First-principles data

r2SCAN meta-GGA predicts that the (101) face of monoclinic Ti₈P₉ (titanium phosphide) (C2/m) has a surface energy σ of 1.22 J/m^2.

r2SCAN+rVV10 predicts that LuAcS3 (Pnma) has an E_form of -2.50 eV atom⁻¹.

r2SCAN meta-GGA gives monoclinic K₄P₂O₆·4H₂O (Cc) an E_form of -1.70 eV atom⁻¹.

r2SCAN meta-GGA gives the (112) surface of tetragonal scheelite BiVO4 (I41/a) a surface energy σ of 0.52 J/m^2.

r2SCAN meta-GGA gives tetragonal SrTi₃SiN₂ (P4/nmm) a shear modulus G of 50 GPa and a modulus of elasticity of 122 GPa.

r2SCAN+rVV10 predicts that trigonal Mg₃Al₂As₄ (magnesium aluminum arsenide) (P-3m1) has a magnetic moment of 0.00 Bohr magnetons per atom.

HSE06 hybrid DFT predicts that In8Ga24O47Te (P1) has an E_form of -1.80 eV atom⁻¹.

r2SCAN meta-GGA gives tetragonal ruthenium monoboride (I4₁md) an average volume per atom of 10.1 Å^3/atom.

r2SCAN+rVV10 predicts that Li18(AsO5)(AsO4)5 (P1) has a STH binding energy of 1.47 eV and a depth of the hole polaron level of 2.98 eV.

r2SCAN meta-GGA gives hexagonal Cu₂GeO₃ (P6₃/m) a shear modulus G of 13 GPa and a modulus of elasticity of 37 GPa.

GW (G0W0@r2SCAN) predicts that rhombohedral ordered RuTe₀.₂₅Se₁.₇₅ (R3) (start: r²SCAN) has a calculated VBM–CBM gap of 0.48 eV.

a learned potential (on structures that it relaxed and DFT didn't) gives monoclinic SrCo₂F₆ (strontium cobalt fluoride) (Cm) (ion: F, by: vacancy, directions: 3) a F vacancy migration barrier for 3D diffusion (machine-learning potential) of 0.58 eV.

r2SCAN+rVV10 predicts that tetragonal KGa₃Ge (potassium gallium germanide) (I4mm) has a ρ of 5.00 g/cm³, an E_coh of 3.01 eV atom⁻¹ and a DOS(EF) of 0.193 per eV per atom.

HSE06, as a correction to r2SCAN+rVV10 predicts that the (001) face of tetragonal CsGaAl₂As₂Te₂ (P4₂/mmc) has an ionisation potential at the HSE06 level of 1.46 eV and an EA (HSE06, most stable surface) of -0.18 eV.

HSE06 with spin-orbit coupling predicts that Sr4Sb2O (I-42d) has a calculated VBM–CBM gap of 1.10 eV.

r2SCAN meta-GGA gives tetragonal ordered Sn₀.₀₂₅Ge₀.₆₂₅Si₀.₃₅ (P-4) a shear modulus G of 59 GPa and a modulus of elasticity of 142 GPa.

r2SCAN+U+rVV10 predicts that the (001) surface of NaNi2AlO6 (P2/m) (no spin) (remark: may be polar) has a surface energy σ of 0.49 J/m^2.

r2SCAN+D4 predicts that the (011) face of orthorhombic boron monoselenide (Cmc2₁) has a surface energy σ of 0.41 J/m^2.

r2SCAN+rVV10 predicts that the (001) face of tetragonal Cs-Li-Ba-Pt compound CsLi₂BaPt₂ (P4/nmm) has a work function Φ of 1.85 eV.

DFT (PBEsol) predicts that cubic Fe-W-Al compound Fe₂WAl (Fm-3m) has a ρ of 10.95 g/cm³, a decomposition energy ΔEd (compound minus competing phases) of -2 meV per atom and a DOS(EF) of 0.46 per eV per atom.

r2SCAN meta-GGA gives Rb4KCuO3 (Immm) a bulk modulus K of 27 GPa.

a fit to the RPA's screening (on r2SCAN's bands) predicts that tetragonal ordered Mg₀.₅Zn₀.₅Te (I-42d) has a range-separation parameter μ of 1.13 Å⁻¹.

r2SCAN meta-GGA predicts that cubic Sc₄CO₃ (Pm-3m) has a bulk modulus K of 189 GPa.

r2SCAN+rVV10 predicts that the (100) surface of In3OTe (Pm-3m) has a surface energy σ of 0.07 J/m^2.